r2SCAN run on K2InPuF8 [I-4m2] finished: Pu-projected spin moment magnitude from a calculation with spin-orbit coupling = 4.29 Bohr magnetons, net μ_spin (SOC) = 4.85 μB per formula unit
r2SCAN run on TaCuSi2 [P4/nmm] (remark: metallic, and in good metals electrons carry most of the heat) finished: K/G = 1.62, compressional wave velocity = 6.06 km s⁻¹, transverse speed of sound = 3.52 km s⁻¹, average speed of sound = 3.91 km s⁻¹, θ_Debye = 485 K, minimum lattice thermal conductivity = 1.3 W m⁻¹ K⁻¹
r2SCAN run on Pd5Au6Zn [Immm] finished: interband imaginary permittivity ε″ at 0.5 eV = 49, interband imaginary permittivity ε″ at 0.75 eV = 22, interband imaginary permittivity ε″ at 1 eV = 23, interband imaginary permittivity ε″ at 1.25 eV = 22, interband imaginary permittivity ε″ at 1.5 eV = 20, interband imaginary permittivity ε″ at 2 eV = 16
r2SCAN run on Na3EuTi2Nb2O12 [P1] finished: magnetization M = 0.30 Bohr magnetons per atom